Computed values

thermal ALD of Ni onto the Ni(111) surface, NiCp2 pulse then CH3CH2OH pulse, doses: 10 Pa for 2 s then 100 Pa for 10 s, with 5 s purges by a mean-field microkinetic model on RPBE//rev-vdW-DF2 (worse than guessing on published processes) (remark: this model missed its lab check; the model has no sink for the precursor's carbon, so any that stays limits growth; no growth of Ni; that may be false, as this functional puts deposition too far uphill) → net Ni gain per ALD cycle at a substrate temperature of 100 °C 0.00 atoms/nm², net Ni gain per ALD cycle at a substrate temperature of 200 °C 0.00 atoms/nm², net Ni gain per ALD cycle at a substrate temperature of 300 °C 0.00 atoms/nm², net Ni gain per ALD cycle at a substrate temperature of 400 °C 0.00 atoms/nm²